Simulation summary

DFT (PBEsol) run on NdCoSi (space group No. 129) finished: density = 7.00 g/cm^3, DOS at the Fermi level = 0.50 per eV per atom
r2SCAN meta-GGA run on Zr27CuC26 (space group No. 225), nonmagnetic calculation finished: density = 6.58 g/cm^3, cohesive energy of the solid = 7.53 eV/atom, DOS at the Fermi level = 0.181 per eV per atom
r2SCAN meta-GGA run on KIrO2 (space group R-3m) finished: density = 8.49 g/cm^3, decomposition energy ΔEd (compound minus competing phases) = 50 meV atom⁻¹, cohesive energy of the solid = 4.54 eV/atom
HSEsol run on Th4CN3 (space group No. 221) finished: density = 11.77 g/cm^3, decomposition energy ΔEd (compound minus competing phases) = 8 meV atom⁻¹
r2SCAN meta-GGA run on Sr3O2F2 (space group No. 166) finished: density = 4.72 g/cm^3, cohesive energy of the solid = 5.30 eV/atom
r2SCAN meta-GGA run on GaTeI (space group No. 58) finished: density = 4.75 g/cm^3, decomposition energy ΔEd (compound minus competing phases) = -30 meV atom⁻¹, cohesive energy of the solid = 2.63 eV/atom; vs measured: GaTeI (phase not stated): density 4.75 g/cm³
r2SCAN meta-GGA run on Lu5Ir4Ge10 (space group No. 127) finished: density = 11.20 g/cm^3, decomposition energy ΔEd (compound minus competing phases) = -5 meV atom⁻¹, cohesive energy of the solid = 5.45 eV/atom, DOS at the Fermi level = 0.33 per eV per atom
r2SCAN+rVV10 run on TlGa3(BO3)4 (space group No. 13) finished: density = 5.85 g/cm^3, decomposition energy ΔEd (compound minus competing phases) = 39 meV atom⁻¹, cohesive energy of the solid = 5.75 eV/atom
r2SCAN meta-GGA run on Nb11N14 (space group No. 146) finished: density = 7.07 g/cm^3, cohesive energy of the solid = 6.71 eV/atom, DOS at the Fermi level = 0.191 per eV per atom
r2SCAN meta-GGA run on La16Au24Al7Pb (space group Fmm2) finished: density = 10.44 g/cm^3, decomposition energy ΔEd (compound minus competing phases) = 11 meV atom⁻¹, cohesive energy of the solid = 4.47 eV/atom, DOS at the Fermi level = 0.62 per eV per atom
r2SCAN+rVV10 run on full-Heusler Fe2NbGa finished: density = 8.51 g/cm^3, cohesive energy of the solid = 5.07 eV/atom, DOS at the Fermi level = 0.395 per eV per atom
r2SCAN+rVV10 run on NbMoInB2 (space group No. 71) finished: density = 7.80 g/cm^3, decomposition energy ΔEd (compound minus competing phases) = 29 meV atom⁻¹, cohesive energy of the solid = 6.14 eV/atom, DOS at the Fermi level = 0.36 per eV per atom
r2SCAN meta-GGA run on Ti2BeAl (space group P4/mmm) finished: density = 3.74 g/cm^3, decomposition energy ΔEd (compound minus competing phases) = 65 meV atom⁻¹, DOS at the Fermi level = 0.42 per eV per atom
r2SCAN+U run on MoTeO6 (space group P2/c) finished: density = 5.50 g/cm^3, decomposition energy ΔEd (compound minus competing phases) = 15 meV atom⁻¹
r2SCAN meta-GGA run on Ti3ZnO (space group Cmcm) finished: density = 5.58 g/cm^3, decomposition energy ΔEd (compound minus competing phases) = 0 meV atom⁻¹, cohesive energy of the solid = 4.98 eV/atom, DOS at the Fermi level = 0.62 per eV per atom
r2SCAN meta-GGA run on Nb3GaSi5 (space group Cmcm) finished: density = 5.98 g/cm^3, decomposition energy ΔEd (compound minus competing phases) = 101 meV atom⁻¹, cohesive energy of the solid = 5.47 eV/atom, DOS at the Fermi level = 0.42 per eV per atom
r2SCAN meta-GGA run on Nb2Se (space group No. 12) finished: density = 7.73 g/cm^3, decomposition energy ΔEd (compound minus competing phases) = -20 meV atom⁻¹, cohesive energy of the solid = 5.75 eV/atom, DOS at the Fermi level = 0.47 per eV per atom
r2SCAN meta-GGA run on CrSn6Ge6Te13 (space group No. 1) finished: density = 5.91 g/cm^3, decomposition energy ΔEd (compound minus competing phases) = 83 meV atom⁻¹, cohesive energy of the solid = 3.04 eV/atom, DOS at the Fermi level = 0.03 per eV per atom
r2SCAN+rVV10 run on Cs2As6Te (space group No. 8) finished: density = 3.68 g/cm^3, decomposition energy ΔEd (compound minus competing phases) = 122 meV atom⁻¹, cohesive energy of the solid = 2.82 eV/atom
r2SCAN meta-GGA run on LiThCu4 (space group No. 186) finished: density = 8.77 g/cm^3, decomposition energy ΔEd (compound minus competing phases) = -12 meV atom⁻¹, cohesive energy of the solid = 3.99 eV/atom, DOS at the Fermi level = 0.53 per eV per atom
r2SCAN meta-GGA run on V3ReFeSb (space group No. 38) finished: density = 9.09 g/cm^3, decomposition energy ΔEd (compound minus competing phases) = 113 meV atom⁻¹, cohesive energy of the solid = 4.98 eV/atom, DOS at the Fermi level = 0.61 per eV per atom
r2SCAN meta-GGA run on CaMg(O2)2 (space group C2) finished: density = 3.28 g/cm^3, decomposition energy ΔEd (compound minus competing phases) = 183 meV atom⁻¹, cohesive energy of the solid = 4.42 eV/atom
r2SCAN meta-GGA run on Ag2Hg2In (space group P-3m1) finished: density = 11.46 g/cm^3, decomposition energy ΔEd (compound minus competing phases) = 71 meV atom⁻¹, cohesive energy of the solid = 1.78 eV/atom, DOS at the Fermi level = 0.28 per eV per atom
r2SCAN meta-GGA run on Ti4Al2Sb (space group No. 129) finished: density = 5.03 g/cm^3, cohesive energy of the solid = 4.55 eV/atom, DOS at the Fermi level = 0.682 per eV per atom
r2SCAN meta-GGA run on K2Mo3S4 (space group No. 148) finished: density = 4.01 g/cm^3, decomposition energy ΔEd (compound minus competing phases) = 62 meV atom⁻¹, cohesive energy of the solid = 4.33 eV/atom
r2SCAN meta-GGA run on La2CeYTi2O10 (space group Pm) finished: density = 5.35 g/cm^3, cohesive energy of the solid = 7.02 eV/atom
r2SCAN+D4 run on Bi2MoO6 (space group No. 5) finished: density = 7.57 g/cm^3, decomposition energy ΔEd (compound minus competing phases) = 52 meV atom⁻¹; vs measured: Bi2MoO6 (γ, Pca21): density 8.26 g/cm³ (observed density)
r2SCAN meta-GGA run on NiIrGa2 (space group No. 123) finished: density = 12.36 g/cm^3, decomposition energy ΔEd (compound minus competing phases) = 95 meV atom⁻¹, cohesive energy of the solid = 4.71 eV/atom, DOS at the Fermi level = 0.51 per eV per atom
r2SCAN meta-GGA run on LiTaWO6 (space group No. 146) finished: density = 7.46 g/cm^3, decomposition energy ΔEd (compound minus competing phases) = 16 meV atom⁻¹, cohesive energy of the solid = 6.49 eV/atom
r2SCAN meta-GGA run on RbTiO3 (space group No. 2) finished: density = 3.82 g/cm^3, decomposition energy ΔEd (compound minus competing phases) = 47 meV atom⁻¹, cohesive energy of the solid = 5.36 eV/atom
r2SCAN meta-GGA run on Ta4GeC3 (space group No. 194) finished: density = 13.70 g/cm^3, cohesive energy of the solid = 7.92 eV/atom, DOS at the Fermi level = 0.407 per eV per atom
r2SCAN meta-GGA run on hexavanadium tridecaoxide (space group No. 12) finished: density = 3.95 g/cm^3, decomposition energy ΔEd (compound minus competing phases) = -11 meV atom⁻¹, cohesive energy of the solid = 6.01 eV/atom, DOS at the Fermi level = 0.23 per eV per atom; vs measured: density 3.92 g/cm³